DFT results

[r2SCAN (our DFT code, on a learned potential's structure, grain ang: 14, mesh ang: 45, relaxed ang: 10)] Σ = 9 (221) CSL boundary in copper containing C interstitials at sites 1 and 3, O in place of the loosely packed host atom and S in place of the tightly packed one: segregation energy per defect = -0.67 eV, grain boundary energy = -1.38 J/m²
[PET-MAD (a learned potential, grain ang: 16, relaxed ang: 11)] a Σ3(111) grain boundary in Mo with S in hole 1 and S in hole 3: segregation energy per defect = -1.95 eV, grain boundary excess volume = 1.77 Å
[r2SCAN (our DFT code, on a learned potential's structure, mesh ang: 45)] Σ5(210) grain boundary in Cu (second structure) with C at interstitial site 2 and O substituted at the loose site: segregation energy per defect = -0.87 eV, grain boundary energy = 0.12 J/m²
[r2SCAN (VASP, on a learned potential's structure, cutoff ev: 450, mesh ang: 32, semicore: True)] a (10-11) grain boundary in Ru with O in hole 1, in a 2-fold cell: segregation energy per defect = -0.84 eV